trigonal S2 Se2 V1 Zr1 [P-3m1, #164] (pressure: 3 GPa) was studied in HSE06, where its maximum local spin moment equals 1.353 μB. Within HSE06, monoclinic Br6 Cr1 Ru1 [C2/m, #12] is found to have a maximum local spin moment of 3.342 μB. Within GGA-PBEsol, tetragonal Ge4 Mn1 S5 [I4, #79] (moments aligned ferromagnetically) is found to have a maximum local spin moment of 4.224 μB. Within GGA-PBEsol, orthorhombic La1 Mn2 N1 Si1 [Cmcm, #63] (+1.5% uniaxial strain parallel to [100]) is found to have a maximum local spin moment of 1.859 μB. tetragonal Al1 Co1 Nb1 Ni1 [P4/nmm, #129] was studied in MS-B86bl (remark: doubtful), where its maximum local spin moment equals 1.272 μB. monoclinic Li1 O6 Ru1 Y2 [P21/c, #14] (in the LiLa2RuO6 lattice) was studied in r²SCAN, where its maximum local spin moment equals 2.087 μB. FeO2Cl [C2/m] was studied in HSE06, where its maximum local spin moment equals 4.183 μB. La5V2O12 [C2/m] (spins alternating (110) planes) was studied in r²SCAN, where its maximum local spin moment equals 0.892 μB. Within LDA+U, kaliochalcite (KH3Cu2S2O10) is found to have a maximum local spin moment of 0.687 μB. monoclinic Al1 Ca2 Ir1 O6 [C2/m, #12] was studied in LDA, where its maximum local spin moment equals 0.000 μB. Within LDA, MnCo2B4 [Immm] (spins 90° spiral) is found to have a maximum local spin moment of 1.246 μB and a ΔE vs. the calculation with initially parallel spins of 5.580 meV per Mn atom. Within HSE06, tetragonal Cl1 Eu1 F1 [P4/nmm, #129] (ε = +2% along [001], all other strain components zero) is found to have a maximum local spin moment of 6.727 μB. Y2MnS4 [Cmc21] (spins ferromagnetic) was studied in HSE06, where its maximum local spin moment equals 4.465 μB. tetragonal Al1 Co4 Ti5 [P4/mmm, #123] was studied in mBEEF, where its maximum local spin moment equals 1.291 μB. Within LDA+U, LiLa2FeO6 [R-3] (+1.5% uniaxial strain along [0001], other dimensions held) (remark: not the ground state) is found to have a maximum local spin moment of 2.539 μB, an elastic strain energy of 2.159 meV atom⁻¹ and a stress along the uniaxial loading direction (positive for tension) of 4.213 GPa. Within rMS-RPBEl, trigonal Ag3 Ce1 Sb2 [P-3m1, #164] is found to have a maximum local spin moment of 0.928 μB. Within HSEsol, OsCl4 [Cmmm] is found to have a maximum local spin moment of 1.476 μB. tetragonal ordered Ba0.5Sr0.5FeO3 [P4/mmm, #123] (collinear up-up-down state) was studied in WC, where its maximum local spin moment equals 2.758 μB. orthorhombic Ge1 Mn1 O2 [Cmc21, #36] ((010)-plane biaxial strain: -1%) was studied in r²SCAN+rVV10, where its maximum local spin moment equals 4.367 μB, its elastic strain energy equals 1.700 meV atom⁻¹ and its average of the two in-plane principal stresses (tension taken as positive) equals -1.676 GPa. Within HSE06, TiMn2Se6 [P-3m1] (at 4 GPa) is found to have a maximum local spin moment of 3.646 μB. Within r²SCAN, triclinic Mn1 Na1 O5 P1 [P-1, #2] is found to have a maximum local spin moment of 2.597 μB. monoclinic Fe2 Ru2 V3 [C2/m, #12] (ferromagnetic alignment) was studied in GGA-PBEsol, where its maximum local spin moment equals 1.601 μB. Within rev-vdW-DF2, FeGa2S4 [P-3m1] (spins alternating (0001) planes) is found to have a maximum local spin moment of 3.215 μB and a ΔE relative to the FM-initialized calculation of 1.02 meV per Fe atom. HoSb2O4Cl [P4/mmm] was studied in WC, where its maximum local spin moment equals 3.852 μB.